{"formula": "SrLaNiRuO6", "sg": "Pc", "case": "(001) surface", "xc": "r²SCAN", "remark": "may be polar", "surface energy [J/m2]": 1.46}
{"formula": "PrCrO4", "sg": "I41/amd", "xc": "HSE06", "energy of formation [eV/atom]": -2.53}
{"formula": "V4Zn", "sg": "I4/mmm", "case": "(103) surface", "xc": "r²SCAN", "work function [eV]": 3.91}
{"formula": "RbLiCdTe2", "sg": "I-4m2", "xc": "r²SCAN+rVV10", "net moment [μB/atom]": 0.00}
{"formula": "K2CuP", "sg": "Cmcm", "xc": "r²SCAN+rVV10", "volume [Å³/atom]": 25.4}
{"formula": "calcium silicon nitride", "sg": "Cmce", "xc": "r²SCAN", "energy of formation [eV/atom]": -1.38}
{"formula": "TiTa5C6", "sg": "C2/m", "xc": "r²SCAN", "calculated band gap [eV]": 0.00}
{"formula": "Sr2Rh", "sg": "Fm-3m", "xc": "the relaxation of a second structure type (r²SCAN)", "calculated change of the functional's gap to the rutile form [eV]": 0.00, "change of volume to the rutile form [%]": 12.1}
{"formula": "zinc thiogallate", "sg": "P-42m", "xc": "r²SCAN", "shear modulus [GPa]": 35, "Young's modulus [GPa]": 87}
{"formula": "YCu2O4", "sg": "C2/c", "xc": "DFT (HSE06)", "band gap of the HSE06 run from which G0W0 starts [eV]": 1.92}
{"formula": "Pt3Si", "sg": "Pnma", "case": "(011)-oriented surface", "xc": "r²SCAN", "work function [eV]": 5.37}
{"formula": "chalcopyrite-type zinc tin phosphide", "case": "(101)-oriented surface", "xc": "r²SCAN", "surface energy [J/m2]": 0.80}